Calculated properties

Crystal  Space group  Theory  Density [g/cm³]  Cohesive energy [eV/atom]  States at Fermi level [per eV per atom]
Ca₂LaPb  P4/mmm, no. 123  r2SCAN  5.31  3.15  0.84